First-principles data

Compound & Space group & System & Method & Remark & Result \\
\hline
gas-phase reaction ZrCl3(OEt) → ZrCl2(OEt) + Cl & - & - & CCSD(T)//PBE0-D3(BJ) & not checked against measurements & BDE_298 480.4 kJ mol⁻¹ \\
molybdenite (MoS$_2$) & P6$_3$/mmc, No. 194 & germanium at the molybdenum position (Ge$_{Mo}$) & r2SCAN+rVV10 & - & Bader charge on Ge for defect charge state q = -1 1.29 e; Bader charge on Ge for defect charge state q = -2 1.31 e \\